Calculated properties

crystal	space group	system	method	mean voltage with Li down to 0.05 V [V]	capacity for Li down to 0.05 V [mAh/g]	change of volume with Li down to 0.05 V [%]
TaSe3	P21/m	metal: Li, role: anode	r2SCAN+D4	1.63	385	101
Sb₂Se	P3̄m1, trigonal	metal: Li, role: anode	r2SCAN+D4	1.21	665	140